Computed values

At the LDA (VWN) level, a two-dimensional structure of BiSbS3 [P21/m] (1L) (remark: doubtful) shows a directionally averaged hole effective mass (harmonic mean) of 0.757 m0.